First-principles data

Rh2Pt3 in I4/mmm by r2SCAN -> shortest Rh–Pt bond length 2.73 Å
Br4 Na2 Ni1 in Cmmm, no. 65 by r2SCAN+U+rVV10 -> shortest Ni–Br bond length 2.59 Å, shortest Na–Br bond length 2.87 Å
Al2 Ga1 Sc4 Zn1 in R-3m, no. 166 by r2SCAN -> shortest Sc–Al bond length 2.87 Å, shortest Sc–Zn bond length 2.90 Å, shortest Sc–Ga bond length 2.91 Å
Ba4 F17 La3 in P1, no. 1 by r2SCAN -> shortest La–F bond length 2.38 Å, shortest Ba–F bond length 2.62 Å, d_NN(F–F) 2.77 Å
YCu3Pt4O12 in Im-3 by r2SCAN+U -> shortest Cu–O bond length 1.96 Å, shortest Pt–O bond length 2.03 Å, shortest Y–O bond length 2.58 Å
Br6 Li1 Pa1 in C2/m, no. 12 by r2SCAN+rVV10 -> shortest Pa–Br bond length 2.69 Å, shortest Li–Br bond length 2.70 Å
Cs2Ce2VSe6 in C2/m by r2SCAN+rVV10 -> shortest V–Se bond length 2.68 Å, shortest Ce–Se bond length 2.86 Å, shortest Cs–Se bond length 3.56 Å
S4 Sr2 V1 in P21/m, no. 11 by r2SCAN+rVV10 -> shortest V–S bond length 2.19 Å, shortest Sr–S bond length 2.99 Å
Fe4 Hf5 Ir1 in P4/mmm, no. 123 by r2SCAN -> shortest Hf–Fe bond length 2.69 Å, shortest Hf–Ir bond length 2.82 Å
Fe1 Mn2 O6 Ta1 in R3, no. 146 by r2SCAN+U -> shortest Ta–O bond length 1.93 Å, shortest Fe–O bond length 1.96 Å, shortest Mn–O bond length 2.08 Å
Cl6 H1 Rb1 Tc1 in P1, no. 1 by r2SCAN+rVV10 -> shortest H–Cl bond length 1.43 Å, shortest Tc–Cl bond length 2.33 Å, shortest Rb–Cl bond length 3.41 Å
Ni2 S1 Zr4 in C2/m, no. 12 by r2SCAN -> d_NN(Ni–Ni) 2.45 Å, shortest Zr–S bond length 2.51 Å
Ag2 Al1 In1 Sc4 in R-3m, no. 166 by r2SCAN -> shortest Sc–Ag bond length 2.90 Å, shortest Sc–Al bond length 2.94 Å, shortest Sc–In bond length 3.01 Å
Ca4IrZn3 in Pmm2 by r2SCAN -> shortest Ir–Zn bond length 2.49 Å, d_NN(Zn–Zn) 2.54 Å, shortest Ca–Ir bond length 2.93 Å, shortest Ca–Zn bond length 3.01 Å
C10H18Cl4N4O2W in C2/c, no. 15 by r2SCAN+rVV10 -> shortest N–H bond length 1.03 Å, shortest H–C bond length 1.08 Å, shortest N–C bond length 1.34 Å, shortest C–O bond length 1.42 Å, shortest N–W bond length 2.14 Å, shortest W–Cl bond length 2.35 Å
B6 Ta3 V2 in Cmmm, no. 65 by r2SCAN -> d_NN(B–B) 1.80 Å, shortest V–B bond length 2.25 Å, shortest Ta–B bond length 2.35 Å
SrCr6Ge6 in Amm2 by r2SCAN -> d_NN(Ge–Ge) 2.49 Å, shortest Cr–Ge bond length 2.58 Å, shortest Sr–Ge bond length 2.93 Å
Fe7 Ge6 Zr4 in Im-3m, no. 229 by r2SCAN -> shortest Fe–Ge bond length 2.49 Å, shortest Zr–Fe bond length 2.83 Å
Ba3 Fe2 Mo1 O9 in P-3m1, no. 164 by r2SCAN+U -> shortest Mo–O bond length 1.93 Å, shortest Fe–O bond length 1.94 Å, shortest Ba–O bond length 2.84 Å
In1 Mg1 Sn3 in Ama2, no. 40 by r2SCAN -> shortest In–Sn bond length 2.88 Å, d_NN(Sn–Sn) 2.91 Å, shortest Mg–Sn bond length 2.93 Å
C5H9Cl5MoNO2 in P21, no. 4 by r2SCAN+rVV10 -> shortest N–H bond length 1.03 Å, shortest H–C bond length 1.09 Å, shortest C–O bond length 1.19 Å, shortest Mo–O bond length 1.65 Å, shortest C–Cl bond length 1.77 Å, shortest Mo–Cl bond length 2.34 Å
LaAg7Al5 in Imm2 by r2SCAN -> shortest Ag–Al bond length 2.67 Å, d_NN(Al–Al) 2.67 Å, shortest La–Ag bond length 3.15 Å
Br6 Cs2 Dy1 Na1 in Fm-3m, no. 225 by r2SCAN+rVV10 -> shortest Dy–Br bond length 2.76 Å, shortest Na–Br bond length 2.84 Å, shortest Cs–Br bond length 3.96 Å
LiSrAlF6 in P-31c by r2SCAN -> shortest Al–F bond length 1.81 Å, shortest Li–F bond length 2.01 Å, shortest Sr–F bond length 2.43 Å
LaPdAl11 in C2/m by r2SCAN -> d_NN(Al–Al) 2.60 Å, shortest Pd–Al bond length 2.60 Å, shortest La–Al bond length 3.33 Å
Mo2 Nb3 in I4/mmm, no. 139 by r2SCAN -> shortest Nb–Mo bond length 2.76 Å
F6 Mg1 Pd1 Rb1 in Imma, no. 74 by r2SCAN -> shortest Mg–F bond length 1.90 Å, shortest Pd–F bond length 1.96 Å, shortest Rb–F bond length 2.94 Å
Ce1 Eu1 Ni2 Sn4 in Amm2, no. 38 by r2SCAN -> shortest Ni–Sn bond length 2.46 Å, shortest Eu–Sn bond length 3.38 Å, shortest Ce–Sn bond length 3.39 Å
Li3 N3 Sr1 Tc1 in R-3, no. 148 by r2SCAN -> shortest Tc–N bond length 1.88 Å, shortest Li–N bond length 2.02 Å, shortest Sr–N bond length 2.66 Å
P2 S6 Si1 in R3, no. 146 by r2SCAN+rVV10 -> shortest P–S bond length 2.04 Å, shortest Si–S bond length 2.35 Å
NaCrV2O7 in C2 by r2SCAN+U -> shortest V–O bond length 1.68 Å, shortest Cr–O bond length 1.97 Å, shortest Na–O bond length 2.25 Å
N6 Pu1 Sr3 U2 in C2/m, no. 12 by r2SCAN -> shortest U–N bond length 2.21 Å, shortest Pu–N bond length 2.48 Å, shortest Sr–N bond length 2.66 Å